Computed values

Gd2Au2Al6Si3 in I4mm by PBE+U -> heat of formation -0.42 eV atom⁻¹